First-principles data

At the rVV10 level, Rh3CoO8 (No. 166) (remark: doubtful: the cell and its end members may not have kept one structure) shows an energy relative to the composition-weighted average of CoO2 and RhO2 in their R-3m forms of 13.21 meV per atom.